According to optB88-vdW, tetragonal InS (I4/mmm) (remark: doubtful: it includes the strain energy of another functional's geometry) has a relative energy E$_{rel}$ (reference: Pnnm structure) of 25.70 meV/atom. According to DFT-PBEsol, pyrite-type MgSe2 (Pa-3) has a relative energy E$_{rel}$ (reference: Pnnm structure) of -45.40 meV/atom.